Calculations on Si on Al's site in alpha-Al2O3 (R-3c) (charge +1, no free-carrier scattering, 1e20 defects/cm³) with r2SCAN + T-matrix and Boltzmann transport (remark: this method missed its lab check on dopants that give free carriers; the defect's scattering is probably a little low) yield a mean phonon-defect scattering rate from the force-constant change alone (2 THz) of 0.019 ns⁻¹, a mean phonon-defect scattering rate from the force-constant change alone (3 THz) of 0.13 ns⁻¹, a mean phonon-defect scattering rate from the force-constant change alone (4 THz) of 0.57 ns⁻¹, a mean phonon-defect scattering rate from the force-constant change alone (6 THz) of 7.4 ns⁻¹, a mean phonon-defect scattering rate from the force-constant change alone (8 THz) of 32 ns⁻¹ and a mean phonon-defect scattering rate from the force-constant change alone (12 THz) of 55 ns⁻¹.

With HSE06 (partly with r2SCAN force constants) + T-matrix and Boltzmann transport, we obtain for an As_Zn center in ZnInGaO4 (R3m, rhombohedral) (ordered approximant, net defect charge +1 e, 1×10²⁶ defects/m³, e-ph scattering omitted) (remark: the same calculation in r2SCAN missed its lab check on dopants that give free carriers; the defect's scattering is probably a little low; the real, disordered material conducts heat much less well) a mean phonon-defect scattering rate from the force-constant change alone (0.5 THz) of 0.13 ns⁻¹, a mean phonon-defect scattering rate from the force-constant change alone (1 THz) of 2.9 ns⁻¹, a mean phonon-defect scattering rate from the force-constant change alone (1.5 THz) of 35 ns⁻¹, a mean phonon-defect scattering rate from the force-constant change alone (2 THz) of 200 ns⁻¹, a mean phonon-defect scattering rate from the force-constant change alone (3 THz) of 72 ns⁻¹ and a mean phonon-defect scattering rate from the force-constant change alone (4 THz) of 77 ns⁻¹.

With HSE06 (partly with r2SCAN force constants) + T-matrix and Boltzmann transport, we obtain for a Mg_Si center in 3C-SiC (-2 charge state, 1 × 10²⁰ defects per cm³, excluding phonon scattering by free carriers) (remark: the same calculation in r2SCAN missed its lab check on dopants that give free carriers; the defect's scattering is probably a little low) a mean phonon-defect scattering rate from the force-constant change alone (2 THz) of 0.069 ns⁻¹, a mean phonon-defect scattering rate from the force-constant change alone (3 THz) of 0.35 ns⁻¹, a mean phonon-defect scattering rate from the force-constant change alone (4 THz) of 1.3 ns⁻¹, a mean phonon-defect scattering rate from the force-constant change alone (6 THz) of 19 ns⁻¹, a mean phonon-defect scattering rate from the force-constant change alone (8 THz) of 130 ns⁻¹ and a mean phonon-defect scattering rate from the force-constant change alone (12 THz) of 62 ns⁻¹.

Calculations on a F_i center in ZnO (-1 charge state, 1 × 10²⁰ defects per cm³, excluding phonon scattering by free carriers) with HSE06 (partly with r2SCAN force constants) + T-matrix and Boltzmann transport (remark: the same calculation in r2SCAN missed its lab check on dopants that give free carriers; the defect's scattering is probably a little low; the longest shear waves are probably too slow) yield a mean phonon-defect scattering rate from the force-constant change alone (0.5 THz) of 0.027 ns⁻¹ and a mean phonon-defect scattering rate from the force-constant change alone (1 THz) of 0.38 ns⁻¹.

Calculations on interstitial H in beta-Ga2O3 (C2/m) (charge +1, no free-carrier scattering, 1e20 defects/cm³) with r2SCAN + T-matrix and Boltzmann transport (remark: this method missed its lab check on dopants that give free carriers; the defect's scattering is probably a little low) yield a mean phonon-defect scattering rate from the force-constant change alone (1.5 THz) of 0.33 ns⁻¹, a mean phonon-defect scattering rate from the force-constant change alone (2 THz) of 1.3 ns⁻¹, a mean phonon-defect scattering rate from the force-constant change alone (3 THz) of 6.7 ns⁻¹, a mean phonon-defect scattering rate from the force-constant change alone (4 THz) of 40 ns⁻¹ and a mean phonon-defect scattering rate from the force-constant change alone (6 THz) of 45 ns⁻¹.

Calculations on an O_i center in B3 AlP (-2 charge state, 1 × 10²⁰ defects per cm³, excluding phonon scattering by free carriers) with HSE06 (partly with r2SCAN force constants) + T-matrix and Boltzmann transport (remark: the same calculation in r2SCAN missed its lab check on dopants that give free carriers; the defect's scattering is probably a little low) yield a mean phonon-defect scattering rate from the force-constant change alone (1 THz) of 0.20 ns⁻¹, a mean phonon-defect scattering rate from the force-constant change alone (1.5 THz) of 1.1 ns⁻¹, a mean phonon-defect scattering rate from the force-constant change alone (2 THz) of 3.9 ns⁻¹, a mean phonon-defect scattering rate from the force-constant change alone (3 THz) of 29 ns⁻¹, a mean phonon-defect scattering rate from the force-constant change alone (4 THz) of 120 ns⁻¹ and a mean phonon-defect scattering rate from the force-constant change alone (6 THz) of 100 ns⁻¹.

With HSE06 (partly with r2SCAN force constants) + T-matrix and Boltzmann transport, we obtain for an O_i center in AlAs (-2 charge state, 1 × 10²⁰ defects per cm³, excluding phonon scattering by free carriers) (remark: the same calculation in r2SCAN missed its lab check on dopants that give free carriers; the defect's scattering is probably a little low) a mean phonon-defect scattering rate from the force-constant change alone (0.5 THz) of 0.040 ns⁻¹, a mean phonon-defect scattering rate from the force-constant change alone (1 THz) of 0.71 ns⁻¹, a mean phonon-defect scattering rate from the force-constant change alone (1.5 THz) of 3.9 ns⁻¹, a mean phonon-defect scattering rate from the force-constant change alone (2 THz) of 15 ns⁻¹, a mean phonon-defect scattering rate from the force-constant change alone (3 THz) of 98 ns⁻¹ and a mean phonon-defect scattering rate from the force-constant change alone (4 THz) of 130 ns⁻¹.

With PBEsol (partly with r2SCAN force constants) + T-matrix and Boltzmann transport, we obtain for a Ni_i center in AlN (neutral defects at 1e20 cm⁻³) (remark: the same calculation in r2SCAN missed its lab check) a mean phonon-defect scattering rate from the force-constant change alone (2 THz) of 0.15 ns⁻¹, a mean phonon-defect scattering rate from the force-constant change alone (3 THz) of 0.91 ns⁻¹, a mean phonon-defect scattering rate from the force-constant change alone (4 THz) of 3.4 ns⁻¹, a mean phonon-defect scattering rate from the force-constant change alone (6 THz) of 32 ns⁻¹, a mean phonon-defect scattering rate from the force-constant change alone (8 THz) of 100 ns⁻¹ and a mean phonon-defect scattering rate from the force-constant change alone (12 THz) of 170 ns⁻¹.

Calculations on a C_Ge center in Ge (neutral defects at 1e20 cm⁻³) with PBEsol (partly with r2SCAN force constants) + T-matrix and Boltzmann transport (remark: the same calculation in r2SCAN missed its lab check; the host's gap nearly or wholly closes in this functional; sensitive to a small gap between the defect's levels) yield a mean phonon-defect scattering rate from the force-constant change alone (0.5 THz) of 0.0018 ns⁻¹, a mean phonon-defect scattering rate from the force-constant change alone (1 THz) of 0.070 ns⁻¹, a mean phonon-defect scattering rate from the force-constant change alone (1.5 THz) of 1.3 ns⁻¹, a mean phonon-defect scattering rate from the force-constant change alone (2 THz) of 16 ns⁻¹, a mean phonon-defect scattering rate from the force-constant change alone (3 THz) of 54 ns⁻¹ and a mean phonon-defect scattering rate from the force-constant change alone (4 THz) of 4.3 ns⁻¹.

Calculations on a Br_O center in MgO (+1 charge state, 1 × 10²⁰ defects per cm³, excluding phonon scattering by free carriers) with r2SCAN + T-matrix and Boltzmann transport (remark: this method missed its lab check on dopants that give free carriers; the defect's scattering is probably a little low) yield a mean phonon-defect scattering rate from the force-constant change alone (2 THz) of 0.16 ns⁻¹, a mean phonon-defect scattering rate from the force-constant change alone (3 THz) of 1.1 ns⁻¹, a mean phonon-defect scattering rate from the force-constant change alone (4 THz) of 5.0 ns⁻¹, a mean phonon-defect scattering rate from the force-constant change alone (6 THz) of 77 ns⁻¹, a mean phonon-defect scattering rate from the force-constant change alone (8 THz) of 230 ns⁻¹ and a mean phonon-defect scattering rate from the force-constant change alone (12 THz) of 240 ns⁻¹.

With r2SCAN + T-matrix and Boltzmann transport, we obtain for Sn on B's site in cubic BAs (F-43m) (charge +1, no free-carrier scattering, 1e20 defects/cm³) (remark: this method missed its lab check on dopants that give free carriers) a mean phonon-defect scattering rate from the force-constant change alone (1.5 THz) of 0.14 ns⁻¹, a mean phonon-defect scattering rate from the force-constant change alone (2 THz) of 0.49 ns⁻¹, a mean phonon-defect scattering rate from the force-constant change alone (3 THz) of 4.2 ns⁻¹, a mean phonon-defect scattering rate from the force-constant change alone (4 THz) of 59 ns⁻¹, a mean phonon-defect scattering rate from the force-constant change alone (6 THz) of 59 ns⁻¹ and a mean phonon-defect scattering rate from the force-constant change alone (8 THz) of 33 ns⁻¹.

With r2SCAN + T-matrix and Boltzmann transport, we obtain for a Pt_C center in diamond (C) (1 × 10^20 defects per cm^3, each with charge -1 and 3 unpaired electrons, no phonon scattering by free carriers) (remark: this method missed its lab check on dopants that give free carriers; leaves out scattering by the defect's spin or reorientation) a mean phonon-defect scattering rate from the force-constant change alone (4 THz) of 0.20 ns⁻¹, a mean phonon-defect scattering rate from the force-constant change alone (6 THz) of 1.1 ns⁻¹, a mean phonon-defect scattering rate from the force-constant change alone (8 THz) of 3.8 ns⁻¹, a mean phonon-defect scattering rate from the force-constant change alone (12 THz) of 41 ns⁻¹, a mean phonon-defect scattering rate from the force-constant change alone (16 THz) of 190 ns⁻¹ and a mean phonon-defect scattering rate from the force-constant change alone (24 THz) of 110 ns⁻¹.

With r2SCAN + T-matrix and Boltzmann transport, we obtain for a Fe_i center in GaAs (charge q = 0, 2S = 2, n_def = 1×10²⁰ cm⁻³) (remark: this method missed its lab check; leaves out scattering by the defect's spin or reorientation) a mean phonon-defect scattering rate from the force-constant change alone (0.5 THz) of 0.025 ns⁻¹, a mean phonon-defect scattering rate from the force-constant change alone (1 THz) of 0.49 ns⁻¹, a mean phonon-defect scattering rate from the force-constant change alone (1.5 THz) of 4.5 ns⁻¹, a mean phonon-defect scattering rate from the force-constant change alone (2 THz) of 34 ns⁻¹, a mean phonon-defect scattering rate from the force-constant change alone (3 THz) of 30 ns⁻¹ and a mean phonon-defect scattering rate from the force-constant change alone (4 THz) of 7.2 ns⁻¹.

Calculations on a Pt_Ge center in zincblende Ge0.5Si0.5 (modeled as ordered, uncharged defects at 1E20/cm³) with PBEsol (partly with r2SCAN force constants) + T-matrix and Boltzmann transport (remark: the same calculation in r2SCAN missed its lab check; rough, as its electronic state depends on the k-points; the real, disordered material conducts heat much less well; rough, as an atom is too loosely held to be harmonic; the force constants are rough) yield a mean phonon-defect scattering rate from the force-constant change alone (0.5 THz) of 23 ns⁻¹, a mean phonon-defect scattering rate from the force-constant change alone (1 THz) of 110 ns⁻¹, a mean phonon-defect scattering rate from the force-constant change alone (1.5 THz) of 38 ns⁻¹, a mean phonon-defect scattering rate from the force-constant change alone (2 THz) of 33 ns⁻¹, a mean phonon-defect scattering rate from the force-constant change alone (3 THz) of 85 ns⁻¹ and a mean phonon-defect scattering rate from the force-constant change alone (4 THz) of 62 ns⁻¹.

Calculations on a H_i center in zincblende BN (+1 charge state, 1 × 10²⁰ defects per cm³, excluding phonon scattering by free carriers) with r2SCAN + T-matrix and Boltzmann transport (remark: this method missed its lab check on dopants that give free carriers; the defect's scattering is probably a little low; rough, as an atom is too loosely held to be harmonic) yield a mean phonon-defect scattering rate from the force-constant change alone (3 THz) of 0.20 ns⁻¹, a mean phonon-defect scattering rate from the force-constant change alone (4 THz) of 0.69 ns⁻¹, a mean phonon-defect scattering rate from the force-constant change alone (6 THz) of 5.1 ns⁻¹, a mean phonon-defect scattering rate from the force-constant change alone (8 THz) of 35 ns⁻¹, a mean phonon-defect scattering rate from the force-constant change alone (12 THz) of 91 ns⁻¹ and a mean phonon-defect scattering rate from the force-constant change alone (16 THz) of 59 ns⁻¹.

Calculations on Mn on Ga's site in wurtzite GaN (P63mc) (charge -1, 5 unpaired electrons, no free-carrier scattering, 1e20 defects/cm³) with r2SCAN + T-matrix and Boltzmann transport (remark: this method missed its lab check on dopants that give free carriers; the defect's scattering is probably a little low; leaves out scattering by the defect's spin or reorientation) yield a mean phonon-defect scattering rate from the force-constant change alone (1 THz) of 0.042 ns⁻¹, a mean phonon-defect scattering rate from the force-constant change alone (1.5 THz) of 0.21 ns⁻¹, a mean phonon-defect scattering rate from the force-constant change alone (2 THz) of 0.72 ns⁻¹, a mean phonon-defect scattering rate from the force-constant change alone (3 THz) of 5.8 ns⁻¹, a mean phonon-defect scattering rate from the force-constant change alone (4 THz) of 58 ns⁻¹ and a mean phonon-defect scattering rate from the force-constant change alone (6 THz) of 38 ns⁻¹.

Calculations on a Si_In center in InAs (+1 charge state, 1 × 10²⁰ defects per cm³, excluding phonon scattering by free carriers) with HSE06 (partly with r2SCAN force constants) + T-matrix and Boltzmann transport (remark: the same calculation in r2SCAN missed its lab check on dopants that give free carriers; the defect's scattering is probably a little low) yield a mean phonon-defect scattering rate from the force-constant change alone (0.5 THz) of 0.022 ns⁻¹, a mean phonon-defect scattering rate from the force-constant change alone (1 THz) of 0.68 ns⁻¹, a mean phonon-defect scattering rate from the force-constant change alone (1.5 THz) of 12 ns⁻¹ and a mean phonon-defect scattering rate from the force-constant change alone (2 THz) of 49 ns⁻¹.

With PBEsol (partly with r2SCAN force constants) + T-matrix and Boltzmann transport, we obtain for a Co_In center in bixbyite In2O3 (Ia-3, cubic) (In(S6) site, charge q = 0, n_def = 1e20 cm⁻³) (remark: the same calculation in r2SCAN missed its lab check) a mean phonon-defect scattering rate from the force-constant change alone (0.5 THz) of 0.012 ns⁻¹, a mean phonon-defect scattering rate from the force-constant change alone (1 THz) of 0.15 ns⁻¹, a mean phonon-defect scattering rate from the force-constant change alone (1.5 THz) of 0.71 ns⁻¹, a mean phonon-defect scattering rate from the force-constant change alone (2 THz) of 2.5 ns⁻¹, a mean phonon-defect scattering rate from the force-constant change alone (3 THz) of 26 ns⁻¹ and a mean phonon-defect scattering rate from the force-constant change alone (4 THz) of 38 ns⁻¹.

Calculations on a N_Si center in Si (defect charge -1, N in a relaxed off-site position, scattering by free carriers excluded, 1e20 defects per cm³) with PBEsol (partly with r2SCAN force constants) + T-matrix and Boltzmann transport (remark: the same calculation in r2SCAN missed its lab check on dopants that give free carriers; from a small supercell, whose images affect the defect strongly; sensitive to a small gap between the defect's levels) yield a mean phonon-defect scattering rate from the force-constant change alone (1 THz) of 0.95 ns⁻¹, a mean phonon-defect scattering rate from the force-constant change alone (1.5 THz) of 7.8 ns⁻¹, a mean phonon-defect scattering rate from the force-constant change alone (2 THz) of 69 ns⁻¹, a mean phonon-defect scattering rate from the force-constant change alone (3 THz) of 130 ns⁻¹, a mean phonon-defect scattering rate from the force-constant change alone (4 THz) of 100 ns⁻¹ and a mean phonon-defect scattering rate from the force-constant change alone (6 THz) of 150 ns⁻¹.

Calculations on an As_i center in beta-Si3N4 (P63/m, hexagonal) (charge state +2, 1 unpaired electron, free-carrier scattering neglected, defect concentration 1 × 10²⁰ cm⁻³) with HSE06 (partly with r2SCAN force constants) + T-matrix and Boltzmann transport (remark: the same calculation in r2SCAN missed its lab check on dopants that give free carriers; the defect's scattering is probably a little low; leaves out scattering by the defect's spin or reorientation; this method makes the pure crystal's conductivity far too high; rough, as an atom is too loosely held to be harmonic) yield a mean phonon-defect scattering rate from the force-constant change alone (2 THz) of 0.39 ns⁻¹, a mean phonon-defect scattering rate from the force-constant change alone (3 THz) of 3.2 ns⁻¹, a mean phonon-defect scattering rate from the force-constant change alone (4 THz) of 6.1 ns⁻¹, a mean phonon-defect scattering rate from the force-constant change alone (6 THz) of 81 ns⁻¹, a mean phonon-defect scattering rate from the force-constant change alone (8 THz) of 140 ns⁻¹ and a mean phonon-defect scattering rate from the force-constant change alone (12 THz) of 120 ns⁻¹.

Calculations on an O_i center in GaP (neutral defects at 1e20 cm⁻³) with r2SCAN + T-matrix and Boltzmann transport (remark: this method missed its lab check; rough, as an atom is too loosely held to be harmonic) yield a mean phonon-defect scattering rate from the force-constant change alone (0.5 THz) of 0.0023 ns⁻¹, a mean phonon-defect scattering rate from the force-constant change alone (1 THz) of 0.11 ns⁻¹, a mean phonon-defect scattering rate from the force-constant change alone (1.5 THz) of 88 ns⁻¹, a mean phonon-defect scattering rate from the force-constant change alone (2 THz) of 9.2 ns⁻¹ and a mean phonon-defect scattering rate from the force-constant change alone (3 THz) of 41 ns⁻¹.

Calculations on a Mg_In center in InP (-1 charge state, 1 × 10²⁰ defects per cm³, excluding phonon scattering by free carriers) with r2SCAN + T-matrix and Boltzmann transport (remark: this method missed its lab check on dopants that give free carriers; the defect's scattering is probably a little low; the change in the bonds probably reaches beyond the atoms calculated) yield a mean phonon-defect scattering rate from the force-constant change alone (0.5 THz) of 0.013 ns⁻¹, a mean phonon-defect scattering rate from the force-constant change alone (1 THz) of 0.30 ns⁻¹, a mean phonon-defect scattering rate from the force-constant change alone (1.5 THz) of 3.0 ns⁻¹, a mean phonon-defect scattering rate from the force-constant change alone (2 THz) of 11 ns⁻¹ and a mean phonon-defect scattering rate from the force-constant change alone (3 THz) of 15 ns⁻¹.

Calculations on an Al_Sn center in rutile SnO2 (P42/mnm, tetragonal) (-1 charge state, 1 × 10²⁰ defects per cm³, excluding phonon scattering by free carriers) with r2SCAN + T-matrix and Boltzmann transport (remark: this method missed its lab check on dopants that give free carriers; the defect's scattering is probably a little low) yield a mean phonon-defect scattering rate from the force-constant change alone (1.5 THz) of 0.40 ns⁻¹, a mean phonon-defect scattering rate from the force-constant change alone (2 THz) of 1.2 ns⁻¹, a mean phonon-defect scattering rate from the force-constant change alone (3 THz) of 8.8 ns⁻¹, a mean phonon-defect scattering rate from the force-constant change alone (4 THz) of 37 ns⁻¹, a mean phonon-defect scattering rate from the force-constant change alone (6 THz) of 44 ns⁻¹ and a mean phonon-defect scattering rate from the force-constant change alone (8 THz) of 96 ns⁻¹.

Calculations on Mg on Hf's site in monoclinic HfO2 (P21/c) (charge -2, no free-carrier scattering, 1e20 defects/cm³) with PBEsol (partly with r2SCAN force constants) + T-matrix and Boltzmann transport (remark: the same calculation in r2SCAN missed its lab check on dopants that give free carriers; the defect's scattering is probably a little low; the host's anharmonic force constants fit less well than usual) yield a mean phonon-defect scattering rate from the force-constant change alone (1.5 THz) of 8.0 ns⁻¹, a mean phonon-defect scattering rate from the force-constant change alone (2 THz) of 69 ns⁻¹, a mean phonon-defect scattering rate from the force-constant change alone (3 THz) of 82 ns⁻¹, a mean phonon-defect scattering rate from the force-constant change alone (4 THz) of 61 ns⁻¹, a mean phonon-defect scattering rate from the force-constant change alone (6 THz) of 78 ns⁻¹ and a mean phonon-defect scattering rate from the force-constant change alone (8 THz) of 73 ns⁻¹.